Simulation summary

An interstitial Li atom next to a Mn atom occupying a Ga lattice site in gallium nitride (charge 0, spin 5/2, about Cs symmetry, nucleus: Ga with 4 N at 1.92 to 1.96 Å, 3.18 Å from the atom with the most spin, mean of 2 alike) was studied in DFT-HSE06 (remark: the isotropic part lacks core polarization), where its ⁶⁹Ga isotropic hyperfine coupling equals 7.09 MHz and its dipolar hyperfine coupling T(⁶⁹Ga) (A∥ = A_iso + 2T) equals 0.53 MHz.